Calculated properties

Within PBEsol+D3(BJ), CH3Cl3Sn [Pnma] (remark: doubtful) is found to have a hole effective mass (harmonic mean over directions) of 1.742 mₑ.